At the r2SCAN meta-GGA level, one hydrogen atom introduced into the amorphous W4N structure (one simulation box, energy maximum along the lowest-barrier percolating route, surrounded by W at 1.76, 1.77 and 1.79 Å) (remark: a learned potential made the glass) shows a H Bader charge of -0.54 e, a partial atomic volume Ω_H (rough estimate) of 3.7 Å^3 and a max. displacement u_max of the host atoms (reached by W) of 0.16 angstrom. According to r2SCAN meta-GGA, Au incorporated on the Zn sublattice (Au(Zn)) in ZnSe (ground-state configuration in each charge state) (remark: not checked against measurements) has a lowest diagonal component of the elastic dipole tensor in its principal axes, for charge state +1 and a Fermi level at the valence band edge (positive if it swells the crystal) of 0.8 eV, an intermediate principal component of the defect elastic dipole in charge state +1, Fermi energy at the valence-band maximum, positive for a defect that expands the host of 1.6 eV and a largest eigenvalue of the defect force-dipole tensor at charge +1, with the Fermi level at the valence band edge (positive when the defect expands the lattice) of 6.2 eV.